Computed values

Crystal	Symmetry	System	Method	Minimum H-Ru distance [Å]
Ru	P6_3/mmc, hexagonal	interstitial H paired with Cu substituting for Ru, supercell of 96 sites, pair distance 3.28 Å, 3 shared host neighbours, H with 6 neighbouring Ru	r2SCAN meta-GGA	1.92